Calculated properties

We ran HSE06 hybrid DFT on Cu(In) in InP and found that its distance from the Cu atom to its nearest neighbour, P (charge -1) is 2.35 Å, its displacement of the Cu atom from the lattice site (charge -1) is 0.01 Å, its distance from the Cu atom to its nearest neighbour, P (charge -2) is 2.31 Å and its displacement of the Cu atom from the lattice site (charge -2) is 0.03 Å.